| formula | case | theory | remark | segregation energy from a substitutional site in bulk CuAl2 (negative if bound) (most stable site) [eV] |
|---|---|---|---|---|
| Co on the Cu site at the (112)[1-10] symmetric tilt grain boundary in θ-CuAl₂ | one impurity atom per 0.83 nm² | r²SCAN | not checked against measurements | -0.54 |